Na on Cd's site in Na14Cd2O9 [P-3] (in the growth that favours it most) was studied in r²SCAN with HSE06 band edges (remark: further charges may be stable), where its formation energy E$_f$ of the defect with charge 0 for a Fermi level at the top of the valence band equals 0.62 eV.

distorted inverse spinel lithium copper vanadate (at 300 K) was studied in r2SCAN, where its four-phonon percentage of the total scattering rate of heat-carrying phonons equals 12.

Within r²SCAN+rVV10, Np(HPO$_3$)$_2$ [P$\bar{3}$m1, no. 164] is found to have a mean Bader basin volume V$_{Bader}$ of Np of 16.8 Å^3, a mean Bader basin volume V$_{Bader}$ of H of 9.9 Å^3, a mean Bader basin volume V$_{Bader}$ of P of 3.6 Å^3 and a mean Bader basin volume V$_{Bader}$ of O of 17.4 Å^3.

Mg$_3$Ir$_5$Si$_2$ [P4/mbm, no. 127] was studied in r2SCAN, where its electric field gradient asymmetry η at the silicon nucleus equals 0.86.